DFT results

[r²SCAN+rVV10] a 2-atom Al cluster on monolayer 1T-SnS2, lowest heaped or upright form: shortest intracluster Al–Al distance = 2.78 Å, closest contact with a surface S atom = 2.37 Å, net Bader charge of the cluster = 1.73 e, net Hirshfeld spin moment of the cluster = 0.0 Bohr magnetons, adhesion energy relative to the free cluster frozen in its supported geometry (positive = bound) = 2.74 eV